First-principles data

formula  symmetry  system  theory  E_form [eV]
Al₂Ga₃ScN₆  P4̄m2  neutral Ga_Al defect, 48-atom cell, from the pure elements  r²SCAN  1.91
ordered MoSe₁.₅Te₀.₅  R3m  neutral Va_Mo defect (next to 6 Se), 24-atom cell, from the pure elements  rev-vdW-DF2  5.04